DFT results

[RPBE] cubic SrTiO3 (space group Pm-3m, #221) (remark: the highest of several): Γ-point LO phonon wavenumber = 703 cm-1